LAK ΔSCF on r2SCAN geometries gives a Zn atom (neighbours O at 1.94, 2.02, 2.05, 2.15 and 2.19 Å; nearest metal Ga at 2.75 Å) in amorphous InGaZnO₄ cooled from the melt at 270 K/ps (sample 8, generated by quenching, no defect introduced) (remark: not checked against measurements; a learned potential made the glass) an EB(Zn 2p) − ⟨EB(Zn 2p, defect-free film)⟩ of -0.20 eV.